| formula | space group | case | method | remark | specific surface energy [J m⁻²] |
|---|---|---|---|---|---|
| tetragonal BeZnSi2P4 | I-4 | (211) face | r²SCAN | - | 1.1 |
| tetragonal DyRh2Si2 | P4/nmm | (001) face | r²SCAN | - | 1.8 |
| BaPb2Bi2 | I4/mmm | (105) surface | r²SCAN+rVV10 | - | 0.4 |
| Sc2CSb | P63/mmc | (10-10) surface | r²SCAN | - | 1.1 |
| monoclinic Sc3Te2Se2 | C2/m | (101) face | r²SCAN+rVV10 | - | 0.6 |
| tetragonal PbZrO4 | I41/a | (112) face | r²SCAN+rVV10 | - | 1.3 |
| rhombohedral ScInTe3 | R3m | (10-17) face | r²SCAN+rVV10 | - | 0.5 |
| A15 Nb3Al | - | (211) face | r²SCAN | - | 2.1 |
| LaCoGe3 | I4mm | (110) surface, no spin | r²SCAN | - | 1.2 |
| tetragonal Cu2GaBS4 | I-4 | (121) face | r²SCAN+rVV10 | may be polar | 0.9 |
| orthorhombic Rb3In2As2 | Immm | (013) face | r²SCAN+rVV10 | - | 0.4 |
| Ba2S3 | I41md | (211) surface | r²SCAN+rVV10 | - | 0.6 |
| orthorhombic HfNb5 | Cmmm | (010) face | r²SCAN | - | 2.1 |
| monoclinic Hg2CdTe3 | Cc | (22-1) face | r²SCAN+rVV10 | - | 0.3 |
| orthorhombic V2Mn3Al | Cmmm | (100) face | r²SCAN | - | 2.1 |
| monoclinic In6S7 | P21/m | (101) face | r²SCAN+rVV10 | - | 0.5 |
| monoclinic Cu2SiSe3 | Cc | (13-3) face | r²SCAN | may be polar | 0.4 |
| tetragonal Ta3Si | P42/n | (210) face | r²SCAN | - | 2.8 |
| rhombohedral BaGa2Sb2O7 | R32 | (0001) face | r²SCAN | may be polar | 1.7 |
| tetragonal Pd3Al2 | I4/mmm | (110) face | r²SCAN | - | 1.4 |
| cubic Mn7Fe | Im-3m | (211) face | r²SCAN | - | 1.9 |
| WAlB | Cmcm | (150) surface | r²SCAN | - | 2.2 |
| tetragonal Zn2SnSe4 | I-42m | (110) face | r²SCAN | - | 0.5 |
| orthorhombic Zr2Pd3P3 | Pnma | (001) face | r²SCAN | - | 1.1 |